Ca3BN3 [P4/mmm], (110) surface
functional: r2SCAN
surface energy per unit area: 0.69 J m⁻²